First-principles data

Within DFT (r2SCAN), a (100) slab of SrMgAg (about 9 Å thick (on the ordered crystal's own axes), with Cu for the outermost Ag) is found to have a work function of 2.94 eV.
Within DFT (r2SCAN), orthorhombic ZrCoGa₂ (010) in Cmcm (9.4 Å film) is found to have a surface energy of 1.78 J/m2.
trigonal HfTiSe₂Te₂ in P3m1 was studied in vdW-DF-cx, where its density of states within about 0.4 eV of the Fermi level equals 0.414 states/eV per atom.
tetragonal Sc₂NiAg in P4/mmm was studied in PET-OMat-S (machine-learned potential), where its lowest optical phonon at the zone centre (negative if imaginary) equals 97.89 cm⁻¹.
Neutral Ga on the Al site (site 1 of 2) in orthorhombic ordered Ga₀.₂₅Al₀.₇₅Sb in Pmm2 (32-atom cell, from the pure elements) was studied in hybrid DFT (HSE06) (remark: doubtful: it includes the strain energy of another functional's geometry), where its formation energy equals 0.08 eV.
A neutral vacancy on the S sublattice (site 1 of 4) in trigonal W₂S₂SeTe in P3m1 (36-atom cell) was studied in OFR2, where its theoretical gap between filled and empty levels equals 0.029 eV.
A neutral V-on-Hf antisite (site 2 of 2) in Hf2TiVO8 in Pmmm (36-atom cell) was studied in DFT (r2SCAN), where its mean outward shift of the defect site's first shell of neighbours equals -0.089 Å and its largest shift of a host atom equals 0.102 Å.
Within DFT (r2SCAN), Pd-site In in cubic Ti₆PdAu in Pm-3 (1 in 4) is found to have a lattice constant a of 5.086 Å, a mean distance from the doped site to its 12 nearest neighbours of 2.907 Å and a change in volume per atom of 1.368 %.